Formula & Functional & E_c(Zn0.6875Mg0.3125Se) - E_c(ZnSe) [eV] & E_v(ZnSe) - E_v(Zn0.6875Mg0.3125Se) [eV] & Calculated bandgap of ZnSe [eV] & Calculated bandgap of Zn0.6875Mg0.3125Se [eV] \\
\hline
zinc selenide/ZnxMg1−xSe (x = 0.6875) heterojunction (substrate: ZnSe(001)) & HSE06 + SOC & 0.035 & 0.233 & 2.323 & 2.591 \\